Compound & Case & Method & Remark & +3/+2 CTL referenced to the VBM of amorphous InGaZn4O7 [eV] & Depth of the (+3/+2) defect level below the conduction band edge of amorphous InGaZn4O7 [eV] & +3/+2 CTL referenced to the VBM of amorphous Al2O3 [eV] & Depth of the (+3/+2) defect level below the conduction band edge of amorphous Al2O3 [eV] & +3/+1 CTL referenced to the VBM of amorphous InGaZn4O7 [eV] & Depth of the (+3/+1) defect level below the conduction band edge of amorphous InGaZn4O7 [eV] \\
\hline
interstitial Ga atom in the vicinity of the a-Al2O3/a-InGaZn4O7 interface & in a-Al2O3, 0.2 Å from interface 1, nearest neighbours 4 O (q = +3) and 3 O + 2 Zn (q = +1) & hybrid DFT (HSE06) & one site in one model; one charge is only metastable; includes a wider rearrangement of the stack; the defect moves or rebonds away from this site; not converged with the cell's size; its depth differs with its charge; this method missed its lab check & 2.99 & -0.51 & 2.85 & 2.59 & 2.49 & -0.02 \\